According to r²SCAN+D3(BJ), Cs2NaZnF6 (space group Fm-3m) (at 4 GPa) has a mean atomic volume of 15 Å³ per atom. According to DFT (r2SCAN), AlGaN4Sc2 (space group P2/m) (+2% uniaxial deformation along [100]) has a mean atomic volume of 10 Å³ per atom.